Simulation summary

Sr2HfSnO6 (space group P4/mmm) | WC | average volume per atom 13.7 Å³/atom
h-TiAl2, -3.6% biaxial strain in the (001) plane, other dimensions held | EAM (force field) (remark: without LO-TO splitting) | maximum zone-center phonon frequency (no LO-TO splitting) 454 cm-1
TiVO4 (space group P-42_1m), +0.5% biaxial strain in the (001) plane | LAK | DOS within ~0.4 eV of E_F 0.241 states/eV per atom | spin polarization ratio near the Fermi energy 99.37 % | maximum atom-resolved spin moment 0.989 μ_B
Cu2CoSe3 (space group P-6m2) | PBE+rVV10L | DOS within ~0.4 eV of E_F 0.601 states/eV per atom | spin polarization ratio near the Fermi energy -31.49 % | maximum atom-resolved spin moment 1.673 μ_B
Pt2GeSi (space group Pm), at 6 GPa | DFT (PBEsol) | distance from platinum to the furthest atom in its first coordination sphere 3.023 Å | change in cell volume -3.042 %
NiAgPt2 (space group P4/mmm) | DFT-LDA | magnetization M 0.18 μ_B/atom
Zn4Te3Se (space group Pm-3m) | SevenNet-l3i5 (machine-learned potential) (remark: without LO-TO splitting) | maximum zone-center phonon frequency (no LO-TO splitting) 122 cm-1
thiospinel iron thiochromite, at 10 GPa | DFT (PBEsol) | magnetization M 0.30 μ_B/atom [expt.: FeCr2S4 (spinel, Fd-3m) at ambient pressure: saturation moment per atom = 0.214 μB]
LiGaSn2As4 (space group I-4), at 3 GPa | DFT (PBE) | average volume per atom 24.9 Å³/atom
PdPtNi (space group P3m1) | MACE-MPA-0 (machine-learned potential) | E_f -0.01 eV atom⁻¹
manganese silicon nitride (MnSiN2) (space group Cm), -4.5% uniaxial strain along [001] | HSEsol | magnetization M 0.00 μ_B/atom
Ni3Si (space group Pm-3m), +1.2% biaxial strain in the (111) plane | DFT (PBEsol) | theoretical band gap 0.00 eV [expt.: unstrained Ni3Si (Pm-3m): band gap = 0 eV (metallic, no gap)]
Pt6SnSi (space group P4/mmm), at 1.5 GPa | DFT (PBE) | DOS within ~0.2 eV of E_F 0.332 states/eV per atom
zinc telluride (ZnTe) (space group Cmcm) | DFT (PBEsol) | DOS within ~0.4 eV of E_F 0.289 states/eV per atom
AlPb2NbO6 (space group Amm2), Amm2 order with 67% unlike pairs | HSE06 hybrid DFT | theoretical band gap 3.15 eV
Ag3Fe2VO6 (space group C2/m) | PBE+U | maximum atom-resolved spin moment 4.280 μ_B
rock-salt barium monotelluride (space group Fm-3m) | DFT (PBE) | theoretical band gap 1.56 eV
Ti5Nb2N7 (space group C2/m), C2/m order with 48% unlike pairs | MS2 (remark: doubtful: it includes the strain energy of another functional's geometry) | E_f -1.57 eV atom⁻¹
InGa2Sb3 (space group I-4m2), +2.4% biaxial strain in the (100) plane | r2SCAN meta-GGA (remark: without LO-TO splitting) | maximum zone-center phonon frequency (no LO-TO splitting) 207 cm-1
MoSSe, nanosheet | DFT (PBEsol) | VBM depth below vacuum 5.59 eV
LaAgV2O6 (space group P4/mmm), at 8 GPa | DFT (PBE) (remark: doubtful) | spin polarization ratio near the Fermi energy 16.82 %
monoclinic NaOH (space group P21/m) | HSE06 hybrid DFT | theoretical band gap 4.85 eV
NbPt2Se4Te2 (space group C2/m) | DFT (PBEsol) | E_f -0.33 eV atom⁻¹
RuNiSi4 (space group P4/mmm), +3% biaxial strain in the (110) plane | DFT (PBE) | DOS within ~0.2 eV of E_F 0.357 states/eV per atom | E_strain 12.66 meV atom⁻¹ | average in-plane stress (tensile positive) 4.834 GPa